First-principles data

Task: estimate the ωB97X-D3(BJ) result for the oxidative addition Ru(CH2CHCHCH2)(CO)2(g) + GeH4(g) → RuH(CH2CHCHCH2)(GeH3)(CO)2(g) (remark: a species has a lower, rearranged form).
Answer: Hirshfeld charge on the Ru in the product 0.26 e